First-principles data

Task: estimate the hybrid DFT (HSE06) result for MnSi2W5 [P-4m2].
Answer: bulk modulus 295 GPa

Q: What does DFT (PBEsol) give for Zn2SO [Pm]?
A: The volume is 15 Å³/atom.

Task: estimate the LMBJ result for LiRbTe [F-43m].
Answer: mean electron effective mass 0.37 m_e

Task: estimate the DFT (PBEsol) result for AgNaSe4Y2 [P2/m].
Answer: shear modulus (Hill average) 22.39 GPa, Young's modulus (Hill average) 58.99 GPa, Poisson's ratio (Hill average) 0.317, longitudinal speed of sound in a polycrystal 3.921 km/s and transverse speed of sound in a polycrystal 2.029 km/s

Q: What does DFT (r2SCAN) give for B2BiFeO6 [R-3] (remark: not the ground state)?
A: The hole mass (harmonic mean over directions) is 1.199 m_e and the largest spin moment on one atom is 4.120 μB.

Task: estimate the r2SCAN+D3(BJ) result for CdHg3O4 [Pm] (remark: doubtful).
Answer: lowest optical phonon at the zone centre (negative if imaginary) 20.90 cm⁻¹

Task: estimate the DFT (r2SCAN) result for Mg5S3Se2 [I-4m2].
Answer: static dielectric constant 6

Task: estimate the DFT (r2SCAN) result for SrNiC [P42/mmc].
Answer: volume 18 Å³/atom